First-principles data

[ωB97X-D3(BJ)] bimolecular gas-phase exchange TiHF₃ + BH₃ → TiH₂F₂ + BH₂F: bond length r(Ti–F) (reactant 1, reacting bond) = 1.75 angstrom, Mayer bond order of the first reactant's reacting titanium–fluorine bond = 0.98, Hirshfeld charge q_Ti in reactant 1 = 0.75 e, B–H bond length (reacting bond, second reactant) = 1.20 angstrom, B–H Mayer bond order in the second reactant (reacting bond) = 0.98, Hirshfeld partial charge on the B atom of the second reactant = 0.18 e
[ωB97X-D3(BJ)] post-reaction complex for the gas-phase ligand metathesis InF₃ + TiCl₄ → InClF₂ + TiCl₃F, singlet: r(Ti–F) for the bond made in the reaction = 1.73 angstrom, titanium-fluorine bond order from Mayer analysis for the bond that the reaction forms = 1.08